Calculated properties

compound	system	functional	remark	result
amorphous Ga-Zn mixed oxide with a molar Ga-to-Zn ratio of 1:5	O atom (bonded to 1 Ga and 2 Zn at 1.84 to 1.98 Å), defect-free, quenched sample 2	DFT-r2SCAN	such values missed their lab check; a learned potential made the glass	¹⁷O quadrupolar coupling constant C_Q 4.10 MHz; asymmetry parameter of the nuclear quadrupole interaction 0.57
amorphous InGaZnO4 quenched at 3 K/ps	O atom (bonded to 1 In, 1 Ga and 2 Zn; 3.16 Å from the defect) at an O vacancy (charge 0; the missing O was bonded to 2 In, 1 Ga and 1 Zn; nearest metals Ga at 1.5 Å, Zn at 1.8 Å, In at 2.0 Å, In at 2.5 Å and Zn at 3.3 Å)	DFT-r2SCAN	such values missed their lab check; a learned potential made the glass	¹⁷O quadrupolar coupling constant C_Q 2.88 MHz; asymmetry parameter of the nuclear quadrupole interaction 0.22
In-Ga-Zn oxide (amorphous, 2:1:1 metal atomic ratio)	O atom (bonded to 1 In and 3 Ga; 3.06 Å from the defect) at an O vacancy (charge 0; the missing O was bonded to 2 Ga and 1 Zn; nearest metals Zn at 1.5 Å, Ga at 1.6 Å, Ga at 2.3 Å, Ga at 2.5 Å and Ga at 3.4 Å)	DFT-r2SCAN	such values missed their lab check; a learned potential made the glass	¹⁷O quadrupolar coupling constant C_Q -1.70 MHz; asymmetry parameter of the nuclear quadrupole interaction 0.81
In-Ga-Zn oxide (amorphous, 5:1:3 metal atomic ratio)	O atom (bonded to 3 In and 1 Zn; 3.20 Å from the defect) at interstitial H (charge -1; as a hydroxyl; nearest metals Zn at 2.6 Å, In at 2.6 Å, Zn at 3.0 Å, In at 3.0 Å and In at 3.2 Å)	LAK on r2SCAN geometries	such values missed their lab check; a learned potential made the glass; it may ionize in a larger cell; metals trap two of the electrons, and in HSE06 such forms are almost never as stable as charge +1; includes a lasting rearrangement of the glass	¹⁷O quadrupolar coupling constant C_Q -2.15 MHz
glassy Ga2O3	O atom (bonded to 3 Ga; 3.19 Å from the defect) at interstitial H (charge +1; as a hydroxyl; nearest metals Ga at 2.4 Å, Ga at 2.5 Å, Ga at 3.0 Å, Ga at 3.3 Å and Ga at 3.4 Å)	DFT-r2SCAN	such values missed their lab check; a learned potential made the glass	¹⁷O quadrupolar coupling constant C_Q 5.48 MHz; asymmetry parameter of the nuclear quadrupole interaction 0.26
amorphous In-Zn mixed oxide with a molar In-to-Zn ratio of 1:1	O atom (bonded to 1 In and 3 Zn; 3.02 Å from the defect) at interstitial H (charge -1; as a hydroxyl; nearest metals Zn at 2.5 Å, In at 2.6 Å, In at 2.7 Å, Zn at 2.8 Å and In at 2.8 Å)	DFT-r2SCAN	such values missed their lab check; a learned potential made the glass; it may ionize in a larger cell; metals trap two of the electrons, and in HSE06 such forms are almost never as stable as charge +1; includes a lasting rearrangement of the glass; the sign means little, as η is near 1	¹⁷O quadrupolar coupling constant C_Q 1.85 MHz; asymmetry parameter of the nuclear quadrupole interaction 0.92
amorphous In-Ga-Zn oxide (In:Ga:Zn = 4:1:1)	O atom (bonded to 3 In; 3.06 Å from the defect) at an O vacancy holding one H (charge +1; as H on metal; the missing O was bonded to 3 In and 1 Ga; nearest metals In at 2.2 Å, In at 2.2 Å, In at 2.3 Å, Ga at 2.4 Å and In at 3.1 Å)	LAK on r2SCAN geometries	such values missed their lab check; a learned potential made the glass	¹⁷O quadrupolar coupling constant C_Q 5.30 MHz
In-Ga-Zn oxide (amorphous, 1:1:2 metal atomic ratio)	O atom (bonded to 2 In and 1 Ga; 3.13 Å from the defect) at an O vacancy holding two H (charge +2; as one H on metal and a hydroxyl; the missing O was bonded to 1 In and 3 Zn; nearest metals Zn at 2.0 Å, Zn at 2.0 Å, In at 2.1 Å, Zn at 2.4 Å and Zn at 3.6 Å)	DFT-r2SCAN	such values missed their lab check; a learned potential made the glass	¹⁷O quadrupolar coupling constant C_Q 6.14 MHz; asymmetry parameter of the nuclear quadrupole interaction 0.36
In-Ga-Zn oxide (amorphous, 1:3:6 metal atomic ratio)	O atom (bonded to 2 Ga; 3.86 Å from the defect) at an O vacancy holding one H (charge -1; as H on metal; the missing O was bonded to 2 Ga and 1 Zn; nearest metals Ga at 1.8 Å, Zn at 2.0 Å, Ga at 2.4 Å, Zn at 2.5 Å and Zn at 3.1 Å)	DFT-r2SCAN	such values missed their lab check; a learned potential made the glass; it may ionize in a larger cell; metals trap two of the electrons, and in HSE06 such forms are almost never as stable as charge +1; the sign means little, as η is near 1	¹⁷O quadrupolar coupling constant C_Q -5.11 MHz; asymmetry parameter of the nuclear quadrupole interaction 0.94
In-Ga-Zn oxide (amorphous, 4:2:3 metal atomic ratio)	O atom (bonded to 1 In and 2 Zn; 2.86 Å from the defect) at an O vacancy holding two H (charge 0; as two H on metals; the missing O was bonded to 3 In; nearest metals In at 2.0 Å, In at 2.2 Å, In at 2.3 Å, Ga at 3.0 Å and Zn at 3.1 Å)	LAK on r2SCAN geometries	such values missed their lab check; a learned potential made the glass	¹⁷O quadrupolar coupling constant C_Q 4.05 MHz
amorphous In-Zn mixed oxide with a molar In-to-Zn ratio of 2:1	O atom (bonded to 1 In and 2 Zn at 1.94 to 2.10 Å), defect-free, quenched sample 1	HSE06 on r2SCAN geometries	such values missed their lab check; a learned potential made the glass	¹⁷O quadrupolar coupling constant C_Q 4.50 MHz
In-Ga-Zn oxide (amorphous, 5:1:6 metal atomic ratio)	O atom (neighbours Zn at 1.97 Å (which has 4 O), Zn at 2.04 Å (4 O), In at 2.13 Å (4 O), In at 2.27 Å (6 O); 2.62 Å from the defect) at an O vacancy holding one H (charge +1; as H on metal; the missing O was bonded to 1 In, 1 Ga and 1 Zn; nearest metals Ga at 1.8 Å, In at 2.0 Å, Zn at 2.8 Å, In at 3.4 Å and Zn at 3.7 Å)	DFT-r2SCAN	such values missed their lab check; a learned potential made the glass	¹⁷O quadrupolar coupling constant C_Q 2.72 MHz; asymmetry parameter of the nuclear quadrupole interaction 0.66
In-Ga-Zn oxide (amorphous, 3:1:2 metal atomic ratio)	O atom (bonded to 1 In and 2 Zn; 3.12 Å from the defect) at an O vacancy holding one H (charge -1; as H on metal; the missing O was bonded to 1 In, 1 Ga and 2 Zn; nearest metals Zn at 1.9 Å, Ga at 1.9 Å, Zn at 2.4 Å, In at 3.2 Å and Ga at 3.4 Å)	HSE06 on r2SCAN geometries	such values missed their lab check; a learned potential made the glass; it may ionize in a larger cell; metals trap two of the electrons, and in HSE06 such forms are almost never as stable as charge +1	¹⁷O quadrupolar coupling constant C_Q 4.97 MHz
amorphous Ga-Zn mixed oxide with a molar Ga-to-Zn ratio of 2:1	O atom (bonded to 2 Ga and 1 Zn at 1.83 to 1.95 Å), defect-free, quenched sample 1	LAK on r2SCAN geometries	such values missed their lab check; a learned potential made the glass	¹⁷O quadrupolar coupling constant C_Q 5.11 MHz
In-Ga-Zn oxide (amorphous, 1:1:4 metal atomic ratio)	O atom (bonded to 4 Zn; 2.97 Å from the defect) at interstitial H (charge -1; as H on metal; nearest metals Zn at 1.6 Å, Zn at 2.0 Å, Zn at 2.5 Å, Zn at 2.7 Å and Zn at 3.1 Å)	HSE06 on r2SCAN geometries	such values missed their lab check; a learned potential made the glass; usually not the lowest form at this charge	¹⁷O quadrupolar coupling constant C_Q -1.73 MHz
In-Ga-Zn oxide (amorphous, 3:1:1 metal atomic ratio)	O atom (bonded to 4 In; 2.66 Å from the defect) at an O vacancy holding one H (charge -1; as H on metal; the missing O was bonded to 3 In; nearest metals In at 1.8 Å, In at 1.9 Å, In at 2.1 Å, Ga at 3.5 Å and In at 3.7 Å)	HSE06 on r2SCAN geometries	such values missed their lab check; a learned potential made the glass; it may ionize in a larger cell; metals trap two of the electrons, and in HSE06 such forms are almost never as stable as charge +1	¹⁷O quadrupolar coupling constant C_Q -3.52 MHz
In-Ga-Zn oxide (amorphous, 1:3:2 metal atomic ratio)	O atom (bonded to 1 In and 2 Ga; 2.78 Å from the defect) at an O vacancy holding one H (charge -1; as H on metal; the missing O was bonded to 1 In, 1 Ga and 2 Zn; nearest metals Ga at 1.5 Å, Zn at 1.9 Å, Zn at 2.6 Å, In at 2.7 Å and Ga at 3.6 Å)	DFT-r2SCAN	such values missed their lab check; a learned potential made the glass; it may ionize in a larger cell; metals trap two of the electrons, and in HSE06 such forms are almost never as stable as charge +1	¹⁷O quadrupolar coupling constant C_Q 5.56 MHz; asymmetry parameter of the nuclear quadrupole interaction 0.70
amorphous Ga-Zn mixed oxide with a molar Ga-to-Zn ratio of 1:2	O atom (bonded to 2 Ga and 2 Zn; 3.39 Å from the defect) (the lower in coupling of 2 such) at an O vacancy holding one H (charge -1; as H on metal; the missing O was bonded to 2 Ga and 1 Zn; nearest metals Ga at 1.6 Å, Ga at 1.7 Å, Zn at 2.1 Å, Zn at 2.6 Å and Zn at 3.5 Å)	HSE06 on r2SCAN geometries	such values missed their lab check; a learned potential made the glass; metals trap two of the electrons, and in HSE06 such forms are almost never as stable as charge +1	¹⁷O quadrupolar coupling constant C_Q -1.93 MHz
In-Ga-Zn oxide (amorphous, 2:2:1 metal atomic ratio)	O atom (bonded to 2 In and 1 Ga; 2.54 Å from the defect) at interstitial H (charge -1; as H on metal; nearest metals In at 1.8 Å, In at 2.1 Å, Ga at 3.3 Å, Zn at 3.4 Å and In at 3.6 Å)	DFT-r2SCAN	such values missed their lab check; a learned potential made the glass; usually not the lowest form at this charge	¹⁷O quadrupolar coupling constant C_Q 5.29 MHz; asymmetry parameter of the nuclear quadrupole interaction 0.10
amorphous In-Ga-Zn oxide (In:Ga:Zn = 2:1:2)	O atom (bonded to 2 In and 1 Zn at 1.91 to 2.22 Å), defect-free, quenched sample 1	HSE06 on r2SCAN geometries	such values missed their lab check; a learned potential made the glass	¹⁷O quadrupolar coupling constant C_Q 3.34 MHz
In-Ga-Zn oxide (amorphous, 1:2:1 metal atomic ratio)	O atom (bonded to 1 In, 1 Ga and 1 Zn; to 2 In, 1 Ga and 1 Zn without the defect; 2.78 Å from the defect) at an O vacancy (charge +2; the missing O was bonded to 1 In, 1 Ga and 1 Zn; nearest metals Zn at 2.1 Å, Ga at 2.7 Å, In at 2.9 Å, Zn at 3.4 Å and Ga at 3.5 Å)	HSE06 on r2SCAN geometries	such values missed their lab check; a learned potential made the glass; includes a lasting rearrangement of the glass	¹⁷O quadrupolar coupling constant C_Q -3.01 MHz
glassy In2O3	O atom (bonded to 4 In; 3.43 Å from the defect) at interstitial H (charge -1; as a hydroxyl; nearest metals In at 2.7 Å, In at 2.7 Å, In at 2.8 Å, In at 3.0 Å and In at 3.1 Å)	LAK on r2SCAN geometries	such values missed their lab check; a learned potential made the glass; it may ionize in a larger cell; metals trap two of the electrons, and in HSE06 such forms are almost never as stable as charge +1	¹⁷O quadrupolar coupling constant C_Q 1.63 MHz
amorphous In-Ga mixed oxide with a molar In-to-Ga ratio of 1:1	O atom (bonded to 1 In and 2 Ga; 3.17 Å from the defect) at an O vacancy (charge +2; the missing O was bonded to 1 In and 2 Ga; nearest metals Ga at 1.9 Å, In at 2.5 Å, Ga at 2.7 Å, In at 3.4 Å and Ga at 3.5 Å)	HSE06 on r2SCAN geometries	such values missed their lab check; a learned potential made the glass; includes a lasting rearrangement of the glass	¹⁷O quadrupolar coupling constant C_Q 5.06 MHz
amorphous In-Zn mixed oxide with a molar In-to-Zn ratio of 1:3	O atom (bonded to 1 In and 3 Zn; 3.83 Å from the defect) at an O vacancy (charge 0; the missing O was bonded to 3 In and 1 Zn; nearest metals In at 2.0 Å, In at 2.0 Å, In at 2.7 Å, Zn at 2.7 Å and Zn at 2.9 Å)	HSE06 on r2SCAN geometries	such values missed their lab check; a learned potential made the glass; it may ionize in a larger cell	¹⁷O quadrupolar coupling constant C_Q -2.83 MHz